Al3PtNb2 (R-3m, #166); WC; density of states within about 0.2 eV of the Fermi energy 0.497 states/eV per atom
Mn5B2Ga (I4/mcm), on the lattice of Mn5B2Si; GGA-PBEsol; mean distance to the closest neighbouring atom 2.125 Å; average distance from the Ga site to its 10 nearest neighbors 2.414 Å
Ta2LiNaO6 (R3, #146), 50% unlike-species pairs, R3 ordering; r²SCAN; E − E(R3 order, 100% unlike pairs) 149.4 meV/atom
Al8As7Sb (I-42m, #121); PBEsol+D3(BJ) (remark: doubtful: it includes the strain energy of another functional's geometry); E_form -0.31 eV/atom